Computed values

When a (0001) film of V2Ru (about 13 Å thick ({111} on the underlying cubic axes)) is calculated with HISS, the electron work function is 4.11 eV. We ran PET-OMat-S (machine-learned potential) on neutral Mo<sub>Al</sub> (site 3 of 5) in MoRuCoAl<sub>9</sub> (space group P1) (36-atom cell, μ<sub>i</sub> = μ<sub>i</sub>(pure element)) and found that its defect formation enthalpy ΔH<sub>f</sub> is 0.78 eV. When neutral In<sub>i</sub> in In<sub>3</sub>Al<sub>2</sub>N<sub>5</sub> (space group Imm2) (30-atom cell, μ<sub>i</sub> = μ<sub>i</sub>(pure element)) is calculated with PET-OMat-S (machine-learned potential), the defect formation enthalpy ΔH<sub>f</sub> is 6.98 eV. When the (001) surface plane of scheelite-type LiScF<sub>4</sub> (7.5 Å thick) is calculated with DFT-PBEsol, the electron affinity (EA) is 3.06 eV. When Sb substituting for S in Ag2Cu2TiS4 (space group I-42m) (1 in 16) is calculated with DFT-HSE06 (remark: doubtful), the total magnetic moment per cell is 0.002 μ_B and the maximum site-projected spin moment is 0.001 μ_B. We ran r2SCAN+D3(BJ) on a sheet of Hf2TaS3Se3 (space group R3) (2 layers) and found that its nearest-neighbor distance averaged over all atoms is 2.533 angstrom, its vertical height h between the lowest and highest atoms is 9.135 angstrom and its average interlayer spacing is 6.074 angstrom. When the (001) surface plane of ScPdIn<sub>2</sub> (space group Cmcm) (7.3 Å thick) is calculated with DFT-r2SCAN (remark: doubtful: the differences between the cells may be largely numerical noise or rounding), the electron work function is 4.03 eV. We ran MGGAC on Pb<sub>Hf</sub> in ferroelectric orthorhombic HfO<sub>2</sub> (dopant: Pb, 25%) and found that its calculated widest DOS gap near the Fermi level E<sub>F</sub> is 2.739 eV and its calculated energy separation between the highest filled and lowest empty states is 2.739 eV. In experiments on undoped HfO2 (phase not stated), the band gap is 5.68 eV (approximate value). When AlGa<sub>3</sub>Se<sub>6</sub> (space group Cm) is calculated with DFT-PBEsol, the atomic volume is 27.5 Å^3/atom. When the (110) surface plane of Rh<sub>2</sub>AgZn<sub>3</sub> (space group P4/mmm) (8.6 Å thick) is calculated with DFT-PBEsol, the γ<sub>surf</sub> is 1.64 J/m². We ran DFT-PBEsol on Pt substituting for Au (10-fold site) in Au2CuSn (space group R3m) (1 in 16) and found that its near-Fermi-level density of states (DOS, window half-width ≈ 0.4 eV) is 0.355 states/eV per atom. When Hf<sub>Al</sub> (6-fold site) in Pt<sub>2</sub>Al<sub>3</sub> (space group P-3m1) (1 of 18 replaced) is calculated with DFT-r2SCAN, the near-Fermi-level density of states (DOS, window half-width ≈ 0.4 eV) is 0.208 states/eV per atom. We ran DFT-HSE06 on Y<sub>3</sub>In<sub>3</sub>SeS<sub>5</sub> (space group Cm) (remark: doubtful: it includes the strain energy of another functional's geometry) and found that its enthalpy of mixing ΔH<sub>mix</sub> from the R3m end members YInSe<sub>2</sub> and YInS<sub>2</sub> is -0.188 meV/atom. When LaLuCr<sub>2</sub>CSi<sub>2</sub> (space group Cmcm) is calculated with PET-OMat-S (machine-learned potential), the bulk modulus B<sub>0</sub> is 73 GPa. When CoPtCu<sub>3</sub> (space group Cm) is calculated with DFT-r2SCAN, the a-axis length is 4.526 angstrom, the unit-cell parameter b is 2.611 angstrom, the length of lattice vector c is 10.64 angstrom, the mass per unit volume is 11.87 g cm⁻³, the nearest-neighbor distance averaged over all atoms is 2.539 angstrom and the average bond length from Pt to its 12 closest atoms is 2.649 angstrom. We ran DFT-r2SCAN on the (11-20) surface plane of FeCo<sub>7</sub> (space group P-6m2) (4.9 Å thick) and found that its spin polarisation near the Fermi level is -66.09 % and its maximum site-projected spin moment is 3.216 μ_B. We ran DFT-r2SCAN on neutral v<sub>Sn</sub> in Pd<sub>5</sub>SnSi (space group P4/mmm) (28-atom simulation cell) and found that its near-Fermi-level density of states (DOS, window half-width ≈ 0.4 eV) is 0.352 states/eV per atom. We ran PET-OMat-S (machine-learned potential) on YAuBi<sub>2</sub> (space group P4/nmm) and found that its C<sub>44</sub> is 19.57 GPa, its ν<sub>VRH</sub> is 0.383, its polycrystalline P-wave velocity is 2.731 km/s, its shear sound speed (polycrystalline) is 1.191 km/s and its θ<sub>D</sub> from the mean sound velocity is 134.1 K. We ran DFT-PBEsol on Mo<sub>Mn</sub> in MnCo<sub>2</sub>Al (space group Fm-3m) (1 of 8 replaced) and found that its a-axis length is 5.656 angstrom, its doped-site bond distance d<sub>avg</sub>, averaged over the 8 nearest neighbours is 2.444 angstrom and its volume change per atom is 1.673 %. We ran OFR2 on SrCdNi<sub>6</sub>O<sub>8</sub> (space group Pm-3) and found that its atomic volume is 10.1 Å^3/atom. We ran DFT-HSE06 on the (10-10) surface of SrAu6Si (space group R-3m) (5.8 Å film) (remark: doubtful) and found that its near-Fermi-level density of states (DOS, window half-width ≈ 0.2 eV) is 0.301 states/eV per atom. When neutral Pt<sub>Bi</sub> in Sr<sub>6</sub>PtBi<sub>2</sub> (space group P-62m) (27-atom simulation cell) is calculated with rMS-RPBEl, the near-Fermi-level density of states (DOS, window half-width ≈ 0.4 eV) is 0.594 states/eV per atom. When Cl<sub>N</sub> (4-fold site) in SrHf<sub>2</sub>N<sub>3</sub> (space group C2/m) (1 of 15 replaced) is calculated with optB88-vdW, the near-Fermi-level density of states (DOS, window half-width ≈ 0.4 eV) is 0.251 states/eV per atom. We ran DFT-PBEsol on Rb<sub>2</sub>CdF<sub>2</sub>Cl<sub>2</sub> (space group I4/mmm) and found that its atomic volume is 23.4 Å^3/atom. We ran DFT (LDA) on Zn<sub>Cu</sub> in TaNb<sub>4</sub>Cu<sub>4</sub>Si<sub>4</sub> (space group I4/m) (1 of 8 replaced) (remark: doubtful: it includes the strain energy of another functional's geometry) and found that its substitution energy E<sub>sub</sub> is 0.22 eV. When FeCo<sub>5</sub>Pd<sub>2</sub> (space group P3m1) is calculated with DFT-PBEsol, the atomic volume is 11.7 Å^3/atom. We ran vdW-DF-cx on the (10-10) surface plane of MgSc<sub>2</sub>B<sub>6</sub> (space group P6/mmm) (18.6 Å thick) and found that its electron work function is 3.84 eV. We ran rVV10 on a (110)-oriented film of TiAuZn<sub>2</sub> (approximately 9 Å thick) and found that its electron work function is 4.79 eV. When the (100) surface plane of YbCr<sub>2</sub>Si<sub>2</sub> (space group I4/mmm) (7.4 Å thick) is calculated with PBEsol+SOC (remark: doubtful), the γ<sub>surf</sub> is 1.99 J/m². When Ir<sub>Pt</sub> (site 3 of 4) in Pt<sub>9</sub>InSn<sub>2</sub> (space group P4/mmm) (1 of 36 replaced) is calculated with DFT-PBEsol, the near-Fermi-level density of states (DOS, window half-width ≈ 0.4 eV) is 0.458 states/eV per atom. We ran r2SCANh on Ba2ZnSe3 (space group Pnma) and found that its calculated widest DOS gap near the Fermi level E<sub>F</sub> is 2.739 eV and its calculated energy separation between the highest filled and lowest empty states is 2.739 eV. When Sb<sub>Sn</sub> in PbCdSn<sub>2</sub>Te<sub>4</sub> (space group P-1) (1 of 8 replaced) is calculated with DFT-HSE06 (remark: doubtful: the cells may differ in a second way, such as a distortion that only some of them made, so their differences needn't come from the stated change), the calculated widest DOS gap near the Fermi level E<sub>F</sub> is 0.304 eV.